Q: What does PBEsol ΔSCF on r²SCAN+rVV10 geometries give for a surface Mo atom (bonded to H and 10 Mo; level with the adsorbate-free surface's top heavy atom; one of 2 alike) beside the adsorbed product of the step Me* → CH2* + H* (earlier: Me is adsorbed alone) on pristine molybdenum (110) substrate (adsorbed at a surface density of 0.89 × 10¹⁴ per cm²) (remark: the product may have lower forms)?
A: The Mo 3d5/2 XPS peak position on a Fermi-referenced binding-energy scale calibrated with one measured line is 227.72 eV and the Mo 3d5/2 BE shift from the substrate signal is -0.18 eV.